Simulation summary

Ba2GeO4 in #40 by mBEEF (remark: doubtful) => directionally averaged hole effective mass (harmonic mean) 3.019 m₀
NaAgO in #67 by TASK => directionally averaged hole effective mass (harmonic mean) 0.772 m₀
RbKNaRhH6 in P3m1 by DFT (r2SCAN) => mean high-frequency relative permittivity 2.704, directionally averaged long-wavelength refractive index 1.644, birefringence n_∥ − n_⊥ relative to the optic axis -0.030
Al2CO in #115, -2% biaxial strain parallel to (001) by DFT (r2SCAN) => lowest q = 0 optical phonon frequency ν_opt (minus sign if imaginary) 302.4 cm-1, Tr(κ_L)/3 at 300 K 59.07 W/mK, in-plane (⊥ c) lattice thermal conductivity at 300 K 65.92 W/mK, lattice thermal conductivity in the c direction at 300 K 45.38 W/mK, lattice thermal conductivity (κ_xx + κ_yy + κ_zz)/3 at 300 K with one isotope per element 59.22 W/mK
LiLa2AuO2Te2 in P-4m2, on the lattice of LiLa2AuO2Se2 by DFT (PBEsol) => calculated electronic band gap 1.19 eV
RbK5P2 in #156, -1.5% biaxial strain parallel to (0001) by hybrid DFT (HSE06) => calculated electronic band gap 0.77 eV
Pb3Hf2O7 in I4/mmm by DFT (r2SCAN) => lowest q = 0 optical phonon frequency ν_opt (minus sign if imaginary) -102.2 cm-1
BeCd2ZnTe4 in I-4 by PET-MAD-S 1.6 (machine-learned potential) => volume 29.8 Å³ per atom
Bi2GeO5 in Cmc21, +0.75% biaxial strain in the (100) plane by DFT (r2SCAN) (remark: without LO-TO splitting) => top zone-centre optical mode 858 cm-1
NbCoGa2 in #123 by HISS (remark: without LO-TO splitting) => top zone-centre optical mode 250 cm-1
Ni3Zn3Ga in #166 by DFT (PBEsol) => Hill shear modulus 49.75 GPa, E_Hill 134.1 GPa, elastic stiffness constant C11 256.1 GPa, elastic stiffness constant C12 113.2 GPa, elastic stiffness constant C13 78.00 GPa, elastic stiffness constant C33 272.0 GPa
β-Al2TiO5 in #63, under uniaxial strain of +1.2% in the [010] direction by B1WC => calculated smallest direct gap 4.813 eV